Rh(chd)* → Rh(cyclo[CH2CHCHCHCHCH])* + H* on Rh(100), chd: 1,3-cyclohexadiene; r2SCAN+rVV10//rev-vdW-DF2 (remark: the same calculation in rev-vdW-DF2 missed its lab check); activation energy (Ea) relative to the adsorbed reactant state 0.79 eV
reaction HCOOH* → HCO* + OH* on Ir(211) precovered with 1.6 hfac per nm², 1.82 nm² cell, hfac: hexafluoroacetylacetonate; r2SCAN+rVV10//rev-vdW-DF2 (remark: the same calculation in rev-vdW-DF2 missed its lab check on clean surfaces' barriers; the barrier may be too high, as the path starts above the reactants' lowest state); activation energy (Ea) relative to the adsorbed reactant state 0.95 eV; activation barrier for the back reaction starting from separately adsorbed products 1.57 eV